Formula  Space group  Case  Method  Lowest optical phonon at the zone centre (negative if imaginary) [cm⁻¹]
ordered Cd$_{0.5}$Zn$_{0.5}$Se$_{0.5}$Te$_{0.5}$  Pmm2  biaxially strained by -0.8% in the (100) plane  Stillinger-Weber (force field)  96.69
NiSi$_2$  Fm-3m  +2.4% (001) biaxial strain, out-of-plane dimension fixed  DFT-PBE  267.2